Task: estimate the r2SCAN result for orthorhombic Zr$_2$TiN (Immm, no. 71).
Answer: electrical resistivity of a square nanowire 8 nm wide at 300 K (r2SCAN, with any SOC correction) 29.4 μΩ cm, Drude relaxation time at 300 K (r2SCAN, with any spin-orbit correction) 11.2 fs, r2SCAN Ziman electron-phonon resistivity at 77 K, SOC-corrected where applicable 4.41 μΩ cm, r2SCAN plasma energy including any spin-orbit correction 3.52 eV, temperature coefficient of the phonon-limited resistivity at 300 K (r2SCAN, with any spin-orbit correction) 0.387 % per K and maximum-to-minimum directional resistivity ratio 2.52

Q: What does r2SCAN give for cubic MoZn$_7$ (Fm$\bar{3}$m, no. 225)?
A: The electrical resistivity of a square nanowire 8 nm wide at 300 K (r2SCAN, with any SOC correction) is 41.4 μΩ cm, the Drude relaxation time at 300 K (r2SCAN, with any spin-orbit correction) is 14.5 fs, the r2SCAN Ziman electron-phonon resistivity at 77 K, SOC-corrected where applicable is 2.81 μΩ cm, the r2SCAN plasma energy including any spin-orbit correction is 4.42 eV, the temperature coefficient of the phonon-limited resistivity at 300 K (r2SCAN, with any spin-orbit correction) is 0.359 % per K and the ratio of worst-direction to best-direction resistivity in r2SCAN, after any SOC correction is 1.00.

Q: What does r2SCAN give for tetragonal ScCu$_2$ (I4/mmm, no. 139)?
A: The electrical resistivity of a square nanowire 8 nm wide at 300 K (r2SCAN, with any SOC correction) is 23.6 μΩ cm, the Drude relaxation time at 300 K (r2SCAN, with any spin-orbit correction) is 17.4 fs, the r2SCAN Ziman electron-phonon resistivity at 77 K, SOC-corrected where applicable is 2.09 μΩ cm, the r2SCAN plasma energy including any spin-orbit correction is 4.70 eV, the phonon-limited temperature coefficient of resistivity α (300 K) is 0.362 % per K and the ratio of worst-direction to best-direction resistivity in r2SCAN, after any SOC correction is 1.22.

Q: What does r2SCAN give for cubic Pd$_6$Cd$_2$B (Fm$\bar{3}$m, no. 225)?
A: The electrical resistivity of a square nanowire 8 nm wide at 300 K (r2SCAN, with any SOC correction) is 23.1 μΩ cm, the Drude relaxation time at 300 K (r2SCAN, with any spin-orbit correction) is 33.5 fs, the r2SCAN Ziman electron-phonon resistivity at 77 K, SOC-corrected where applicable is 1.13 μΩ cm, the r2SCAN plasma energy including any spin-orbit correction is 4.80 eV, the phonon-limited temperature coefficient of resistivity α (300 K) is 0.364 % per K and the ratio of worst-direction to best-direction resistivity in r2SCAN, after any SOC correction is 1.00.

Task: estimate the r2SCAN result for orthorhombic BaNi$_5$Ge$_3$ (Cmcm, no. 63).
Answer: electrical resistivity of a square nanowire 8 nm wide at 300 K (r2SCAN, with any SOC correction) 44.2 μΩ cm, Drude relaxation time at 300 K (r2SCAN, with any spin-orbit correction) 15.4 fs, r2SCAN Ziman electron-phonon resistivity at 77 K, SOC-corrected where applicable 6.93 μΩ cm, r2SCAN plasma energy including any spin-orbit correction 2.73 eV, phonon-limited temperature coefficient of resistivity α (300 K) 0.360 % per K and ratio of worst-direction to best-direction resistivity in r2SCAN, after any SOC correction 1.65

Task: estimate the r2SCAN result for orthorhombic LaMg$_6$In$_6$ (Immm, no. 71).
Answer: electrical resistivity of a square nanowire 8 nm wide at 300 K (r2SCAN, with any SOC correction) 37.7 μΩ cm, Drude relaxation time at 300 K (r2SCAN, with any spin-orbit correction) 10.2 fs, r2SCAN Ziman electron-phonon resistivity at 77 K, SOC-corrected where applicable 5.14 μΩ cm, r2SCAN plasma energy including any spin-orbit correction 4.45 eV, temperature coefficient of the phonon-limited resistivity at 300 K (r2SCAN, with any spin-orbit correction) 0.345 % per K and ratio of worst-direction to best-direction resistivity in r2SCAN, after any SOC correction 1.42

Q: What does r2SCAN give for tetragonal Sc$_4$GeSe$_3$ (I4/mmm, no. 139)?
A: The electrical resistivity of a square nanowire 8 nm wide at 300 K (r2SCAN, with any SOC correction) is 34.5 μΩ cm, the Drude relaxation time at 300 K (r2SCAN, with any spin-orbit correction) is 11.4 fs, the r2SCAN Ziman electron-phonon resistivity at 77 K, SOC-corrected where applicable is 3.08 μΩ cm, the r2SCAN plasma energy including any spin-orbit correction is 4.22 eV, the temperature coefficient of the phonon-limited resistivity at 300 K (r2SCAN, with any spin-orbit correction) is 0.372 % per K and the ratio of worst-direction to best-direction resistivity in r2SCAN, after any SOC correction is 1.33.

Q: What does r2SCAN give for orthorhombic Zr$_3$Ni$_4$Ge$_4$ (Immm, no. 71)?
A: The electrical resistivity of a square nanowire 8 nm wide at 300 K (r2SCAN, with any SOC correction) is 59.9 μΩ cm, the Drude relaxation time at 300 K (r2SCAN, with any spin-orbit correction) is 32.8 fs, the r2SCAN Ziman electron-phonon resistivity at 77 K, SOC-corrected where applicable is 6.45 μΩ cm, the r2SCAN plasma energy including any spin-orbit correction is 1.83 eV, the phonon-limited temperature coefficient of resistivity α (300 K) is 0.367 % per K and the ratio of worst-direction to best-direction resistivity in r2SCAN, after any SOC correction is 7.34.

Q: What does r2SCAN give for orthorhombic Ti$_6$CrRh$_5$ (Cmmm, no. 65)?
A: The electrical resistivity of a square nanowire 8 nm wide at 300 K (r2SCAN, with any SOC correction) is 43.7 μΩ cm, the Drude relaxation time at 300 K (r2SCAN, with any spin-orbit correction) is 6.1 fs, the r2SCAN Ziman electron-phonon resistivity at 77 K, SOC-corrected where applicable is 8.07 μΩ cm, the r2SCAN plasma energy including any spin-orbit correction is 4.03 eV, the temperature coefficient of the phonon-limited resistivity at 300 K (r2SCAN, with any spin-orbit correction) is 0.361 % per K and the maximum-to-minimum directional resistivity ratio is 1.77.

Q: What does r2SCAN give for Li3Cd2In3 (Immm)?
A: The electrical resistivity of a square nanowire 8 nm wide at 300 K (r2SCAN, with any SOC correction) is 21.4 μΩ cm, the Drude relaxation time at 300 K is 8.9 fs, the r2SCAN Ziman electron-phonon resistivity at 77 K, SOC-corrected where applicable is 1.99 μΩ cm, the plasma energy ħω_p (r2SCAN) is 7.32 eV, the temperature coefficient of the phonon-limited resistivity at 300 K (r2SCAN, with any spin-orbit correction) is 0.353 % per K and the ratio of worst-direction to best-direction resistivity in r2SCAN, after any SOC correction is 1.27.

Q: What does r2SCAN give for orthorhombic SrTc$_4$As$_2$ (Cmmm, no. 65)?
A: The electrical resistivity of a square nanowire 8 nm wide at 300 K (r2SCAN, with any SOC correction) is 40.3 μΩ cm, the Drude relaxation time at 300 K (r2SCAN, with any spin-orbit correction) is 8.4 fs, the r2SCAN Ziman electron-phonon resistivity at 77 K, SOC-corrected where applicable is 6.78 μΩ cm, the plasma energy ħω_p (r2SCAN) is 3.56 eV, the temperature coefficient of the phonon-limited resistivity at 300 K (r2SCAN, with any spin-orbit correction) is 0.367 % per K and the ratio of worst-direction to best-direction resistivity in r2SCAN, after any SOC correction is 7.79.

Task: estimate the r2SCAN result for tetragonal LaCu$_2$Si$_2$ (I4/mmm, no. 139).
Answer: electrical resistivity of a square nanowire 8 nm wide at 300 K (r2SCAN, with any SOC correction) 27.8 μΩ cm, Drude relaxation time at 300 K (r2SCAN, with any spin-orbit correction) 15.0 fs, electron-phonon resistivity at 77 K in the Ziman approximation 1.84 μΩ cm, r2SCAN plasma energy including any spin-orbit correction 5.03 eV, temperature coefficient of the phonon-limited resistivity at 300 K (r2SCAN, with any spin-orbit correction) 0.378 % per K and ratio of worst-direction to best-direction resistivity in r2SCAN, after any SOC correction 1.08

Q: What does r2SCAN give for orthorhombic Ba$_2$CuGeSi$_2$ (Imm2, no. 44) (spin-orbit: if heavy)?
A: The electrical resistivity of a square nanowire 8 nm wide at 300 K (r2SCAN, with any SOC correction) is 52.0 μΩ cm.

Q: What does r2SCAN give for Nb2InC MAX phase (P63/mmc)?
A: The electrical resistivity of a square nanowire 8 nm wide at 300 K (r2SCAN, with any SOC correction) is 32.7 μΩ cm, the Drude relaxation time at 300 K (r2SCAN, with any spin-orbit correction) is 11.3 fs, the r2SCAN Ziman electron-phonon resistivity at 77 K, SOC-corrected where applicable is 2.82 μΩ cm, the r2SCAN plasma energy including any spin-orbit correction is 4.24 eV, the temperature coefficient of the phonon-limited resistivity at 300 K (r2SCAN, with any spin-orbit correction) is 0.402 % per K and the ratio of worst-direction to best-direction resistivity in r2SCAN, after any SOC correction is 2.03.

Task: estimate the r2SCAN result for Y2AsBr2 (P-3m1).
Answer: electrical resistivity of a square nanowire 8 nm wide at 300 K (r2SCAN, with any SOC correction) 39.4 μΩ cm, Drude relaxation time at 300 K (r2SCAN, with any spin-orbit correction) 13.3 fs, r2SCAN Ziman electron-phonon resistivity at 77 K, SOC-corrected where applicable 5.91 μΩ cm, r2SCAN plasma energy including any spin-orbit correction 3.24 eV, temperature coefficient of the phonon-limited resistivity at 300 K (r2SCAN, with any spin-orbit correction) 0.357 % per K and ratio of worst-direction to best-direction resistivity in r2SCAN, after any SOC correction 74.79

Q: What does r2SCAN give for orthorhombic Ti$_3$GeN (Cmcm, no. 63)?
A: The electrical resistivity of a square nanowire 8 nm wide at 300 K (r2SCAN, with any SOC correction) is 23.0 μΩ cm, the Drude relaxation time at 300 K (r2SCAN, with any spin-orbit correction) is 15.0 fs, the r2SCAN Ziman electron-phonon resistivity at 77 K, SOC-corrected where applicable is 2.61 μΩ cm, the r2SCAN plasma energy including any spin-orbit correction is 3.26 eV, the phonon-limited temperature coefficient of resistivity α (300 K) is 0.415 % per K and the ratio of worst-direction to best-direction resistivity in r2SCAN, after any SOC correction is 4.32.

Q: What does r2SCAN give for trigonal Ti$_6$ON$_2$ (P$\bar{3}$1m, no. 162)?
A: The electrical resistivity of a square nanowire 8 nm wide at 300 K (r2SCAN, with any SOC correction) is 45.3 μΩ cm, the Drude relaxation time at 300 K is 10.46 fs, the r2SCAN Ziman electron-phonon resistivity at 77 K, SOC-corrected where applicable is 3.39 μΩ cm, the plasma energy ħω_p (r2SCAN) is 3.05 eV, the temperature coefficient of the phonon-limited resistivity at 300 K (r2SCAN, with any spin-orbit correction) is 0.438 % per K and the ratio of worst-direction to best-direction resistivity in r2SCAN, after any SOC correction is 1.78.

Task: estimate the r2SCAN result for hexagonal Mo$_7$B$_3$ (P6$_3$mc, no. 186).
Answer: electrical resistivity of a square nanowire 8 nm wide at 300 K (r2SCAN, with any SOC correction) 150.3 μΩ cm, Drude relaxation time at 300 K (r2SCAN, with any spin-orbit correction) 4.0 fs, r2SCAN Ziman electron-phonon resistivity at 77 K, SOC-corrected where applicable 20.75 μΩ cm, r2SCAN plasma energy including any spin-orbit correction 3.04 eV, temperature coefficient of the phonon-limited resistivity at 300 K (r2SCAN, with any spin-orbit correction) 0.371 % per K and ratio of worst-direction to best-direction resistivity in r2SCAN, after any SOC correction 1.02

Q: What does r2SCAN give for D019 YAl$_3$?
A: The electrical resistivity of a square nanowire 8 nm wide at 300 K (r2SCAN, with any SOC correction) is 15.8 μΩ cm, the Drude relaxation time at 300 K (r2SCAN, with any spin-orbit correction) is 16.1 fs, the r2SCAN Ziman electron-phonon resistivity at 77 K, SOC-corrected where applicable is 1.70 μΩ cm, the r2SCAN plasma energy including any spin-orbit correction is 4.45 eV, the temperature coefficient of the phonon-limited resistivity at 300 K (r2SCAN, with any spin-orbit correction) is 0.392 % per K and the ratio of worst-direction to best-direction resistivity in r2SCAN, after any SOC correction is 2.48.

Q: What does r2SCAN give for orthorhombic Nb$_2$BC (Cmcm, no. 63)?
A: The electrical resistivity of a square nanowire 8 nm wide at 300 K (r2SCAN, with any SOC correction) is 37.7 μΩ cm, the Drude relaxation time at 300 K (r2SCAN, with any spin-orbit correction) is 7.5 fs, the r2SCAN Ziman electron-phonon resistivity at 77 K, SOC-corrected where applicable is 3.31 μΩ cm, the r2SCAN plasma energy including any spin-orbit correction is 4.78 eV, the temperature coefficient of the phonon-limited resistivity at 300 K (r2SCAN, with any spin-orbit correction) is 0.414 % per K and the ratio of worst-direction to best-direction resistivity in r2SCAN, after any SOC correction is 1.32.

Q: What does r2SCAN give for V$_2$AlC MAX phase?
A: The electrical resistivity of a square nanowire 8 nm wide at 300 K (r2SCAN, with any SOC correction) is 22.0 μΩ cm, the Drude relaxation time at 300 K is 15.6 fs, the r2SCAN Ziman electron-phonon resistivity at 77 K, SOC-corrected where applicable is 1.08 μΩ cm, the plasma energy ħω_p (r2SCAN) is 4.11 eV, the temperature coefficient of the phonon-limited resistivity at 300 K (r2SCAN, with any spin-orbit correction) is 0.458 % per K and the ratio of worst-direction to best-direction resistivity in r2SCAN, after any SOC correction is 4.44.

Task: estimate the r2SCAN result for orthorhombic Ho$_2$GaSe (Cmcm, no. 63).
Answer: electrical resistivity of a square nanowire 8 nm wide at 300 K (r2SCAN, with any SOC correction) 40.6 μΩ cm, Drude relaxation time at 300 K (r2SCAN, with any spin-orbit correction) 12.6 fs, r2SCAN Ziman electron-phonon resistivity at 77 K, SOC-corrected where applicable 7.15 μΩ cm, plasma energy ħω_p (r2SCAN) 3.20 eV, temperature coefficient of the phonon-limited resistivity at 300 K (r2SCAN, with any spin-orbit correction) 0.350 % per K and ratio of worst-direction to best-direction resistivity in r2SCAN, after any SOC correction 2.73

Task: estimate the r2SCAN result for ScZr3N4 (Pm-3m).
Answer: electrical resistivity of a square nanowire 8 nm wide at 300 K (r2SCAN, with any SOC correction) 20.2 μΩ cm, Drude relaxation time at 300 K (r2SCAN, with any spin-orbit correction) 6.5 fs, r2SCAN Ziman electron-phonon resistivity at 77 K, SOC-corrected where applicable 0.96 μΩ cm, r2SCAN plasma energy including any spin-orbit correction 7.72 eV, temperature coefficient of the phonon-limited resistivity at 300 K (r2SCAN, with any spin-orbit correction) 0.446 % per K and maximum-to-minimum directional resistivity ratio 1.00

Task: estimate the r2SCAN result for Ba3Pd4As4 (Pmmm).
Answer: electrical resistivity of a square nanowire 8 nm wide at 300 K (r2SCAN, with any SOC correction) 51.7 μΩ cm, Drude relaxation time at 300 K (r2SCAN, with any spin-orbit correction) 10.7 fs, r2SCAN Ziman electron-phonon resistivity at 77 K, SOC-corrected where applicable 8.78 μΩ cm, r2SCAN plasma energy including any spin-orbit correction 3.12 eV, temperature coefficient of the phonon-limited resistivity at 300 K (r2SCAN, with any spin-orbit correction) 0.351 % per K and ratio of worst-direction to best-direction resistivity in r2SCAN, after any SOC correction 1.96